Calculated properties

Task: estimate the r2SCAN+U result for MgMnO6Y2 [C2/m].
Answer: calculated least direct gap 3.23 eV

Q: What does r2SCAN+rVV10 give for Cl6RbThTl [P-31c]?
A: The volume is 35.2 Å³ per atom.

Q: What does r2SCAN+U shifted to the HSE06 gap give for fenaksite (FeKNaO10Si4)?
A: The refractive index at long wavelengths is 1.57, the electronic permittivity is 2.46, the refractive index at 589 nm is 1.58, the birefringence at long wavelengths is 0.013, the birefringence at 589 nm is 0.014 and the Abbe number is 57.
In the lab, it shows a refractive index of 1.541 (fenaksite, at 589 nm, least principal value, natural sample).

Task: estimate the r2SCAN meta-GGA result for Al2Ni5Sc [I4/mmm].
Answer: resistivity times mean free path along worst axis 22.4 ×10⁻¹⁶ Ω m²

Task: estimate the r2SCAN meta-GGA result for AlIn6Mg5 [Immm].
Answer: interband ε2 (3 eV) 5.9 and interband ε2 (5 eV) 1.1

Task: estimate the r2SCAN meta-GGA result for Pd3RhSn2 [Pmc2_1].
Answer: volume 16.6 Å³ per atom

Task: estimate the r2SCAN+rVV10 result for C16H14N4O2 [P-1].
Answer: mean Bader basin volume (C) 10.2 Å³, mean Bader basin volume (H) 5.6 Å³, mean Bader basin volume (O) 16.8 Å³ and mean Bader basin volume (N) 13.9 Å³

Task: estimate the r2SCAN+rVV10 shifted to the HSE06 gap result for CdI2-type GeI2 [P-3m1].
Answer: calculated onset above band gap 0.20 eV, onset of direct absorption at 10 per μm 3.02 eV, direct absorption at 589 nm 0.00 per μm and efficiency of an ideal solar cell 0.5 μm thick by direct absorption 7.7 %